Computed values

According to HISS, a (100) slab of Mg-Pd-Al compound Mg2Pd5Al (Pbam) (5.4 Å film) has an average DOS within approximately ±0.2 eV of the Fermi level of 0.268 states/eV per atom. According to PBEsol, Au2Ca2AsSb (P3m1) has a unit-cell edge length a of 4.519 Å and a unit-cell parameter c of 7.722 Å. According to vdW-DF-cx, an In_Zn center (14-fold site) in Ir4Zn3Si (iridium zinc silicide) (I4/mmm) (1 in 12) has an average DOS within approximately ±0.4 eV of the Fermi level of 0.279 states/eV per atom. In experiments on SrRuO3 (orthorhombic), the saturation moment per atom is 0.28 μB (low temperature). According to LDA, cubic perovskite SRO has a net spin moment of 0.23 μ_B/atom. According to optB86b-vdW, the (100) surface of RuRh2Pt (I4/mmm) (5.7 Å film) (remark: doubtful: it includes the strain energy of another functional's geometry) has a surface formation energy of 2.89 J m-2. At the PBEsol level, Br substituting for F (1-fold site) in CsSbF4 (C2) (1 in 16) shows an energy of substitution of 2.29 eV. According to optB86b-vdW, a neutral Ru vacancy (14-fold site) in Ru3GeSi2 (P4/mmm) (24-atom cell, from the pure elements) (remark: doubtful: it includes the strain energy of another functional's geometry) has a formation enthalpy of 1.76 eV. At the r2SCAN level, In5GaN6 (indium gallium nitride) (P2) shows a unit-cell edge length a of 4.920 Å, a lattice constant b of 4.921 Å and a unit-cell parameter c of 7.771 Å. According to PBEsol, a neutral In_Pd center (site 1 of 5) in Mg-Pd-In compound MgPd14In (P4/mmm) (32-atom cell) has an average DOS within approximately ±0.4 eV of the Fermi level of 1.062 states/eV per atom. At the r²SCAN+rVV10 level, Zn2OS(110) (I-42d) (7.0 Å film) shows a calculated smallest direct gap of 2.162 eV. According to PBEsol, HgAg2GeSSe3 (Cm) has a formation enthalpy of -0.19 eV/atom. At the r2SCAN level, the (100) surface of Cr3NAs (I4/mcm) (5.3 Å film) (remark: doubtful) shows an average distance from each atom to its closest neighbor of 2.016 Å, a vertical distance between the film's topmost and bottommost nuclei of 4.481 Å and a shortest interatomic contact of 1.881 Å. At the GAM level, a neutral H_i center in Mg-La-Pd compound Mg10LaPd2 (P-1) (26-atom cell, from the pure elements) (remark: doubtful: it includes the strain energy of another functional's geometry) shows a formation enthalpy of 0.19 eV. According to PBEsol, a (010) film of Pd8AgZn2 (about 10 Å thick (on the ordered crystal's own axes), with Au for the outermost Pd) has a work function Φ of 5.14 eV. At the TM level, a (110) slab of PdAl4Si (palladium aluminum silicide) (I41/amd) (6.3 Å film) (remark: doubtful: it includes the strain energy of another functional's geometry) shows a surface formation energy of 1.31 J m-2. According to r2SCAN, a neutral Al vacancy (site 2 of 3) in FeIr4Al3 (P4/mmm) (32-atom cell, from the pure elements) has a formation enthalpy of 2.41 eV. At the r2SCAN level, the (100) surface of In5P3Sb2 (C2) (9.7 Å film) shows an ionization potential of 4.52 eV. According to HSE06, a (10-10) slab of discandium carbide (Sc2C) (P-3m1) (14.2 Å film) has an average DOS within approximately ±0.2 eV of the Fermi level of 0.601 states/eV per atom. At the MACE-MPA-0 (machine-learned potential) level, Hf substituting for Nb (next to 2 As and 4 P) in TaNbAsP (P1) (1 in 12) shows an energy of substitution of -0.53 eV. At the r2SCAN level, a Ni_Co center (site 1 of 2) in MgCo3O6 (magnesium cobalt oxide) (C2/m) (1 in 9) shows an average DOS within approximately ±0.4 eV of the Fermi level of 0.470 states/eV per atom, a spin polarization near EF of -49.83 %, a net magnetic moment of the simulation cell (spin only) of 2 Bohr magnetons and a largest atomic spin magnetic moment of 0.298 Bohr magnetons. According to HSE06, a neutral Mg_i center in Mg3ZnSn2O8 (magnesium zinc tin oxide) (Imm2) (28-atom cell) has a calculated largest energy gap near the Fermi level of 1.632 eV and a calculated E_LUMO − E_HOMO of 1.632 eV. At the GAM level, a Cd_Au center in Mg-Sc-Pt-Au compound MgScPtAu (F-43m) (1 in 16) (remark: doubtful: it includes the strain energy of another functional's geometry) shows an energy of substitution of 0.71 eV. According to PBEsol, Ti4Pb2O9ClF (Cm) (remark: doubtful) has an electron effective mass of 1.91 m₀. At the rVV10 level, a sheet of MnAs2F12 (P-1) (2 layers) shows an ionization potential of 8.04 eV.